NaRb5Se3 [Amm2], gap: G0W0, wavelength: 589, thickness: 500 by r²SCAN+rVV10 with independent particles and G0W0's gap, at 589 nm => n at 589 nm (for ħω < direct Eg) 1.90, birefringence at 589 nm (if below the direct band gap) 0.019
BaCdS2 [Pnma], gap: G0W0, wavelength: 589, thickness: 500 by r²SCAN+rVV10 with independent particles and G0W0's gap, at 589 nm => n at 589 nm (for ħω < direct Eg) 2.39, birefringence at 589 nm (if below the direct band gap) 0.018